Calculated properties

crystal & space group & case & method & cell parameter a [Å] & lattice constant c [Å] \\
\hline
YSc2InN4 & R3m & with -2.4% equibiaxial strain applied parallel to (0001) & PBEsol & 3.203 & 32.00 \\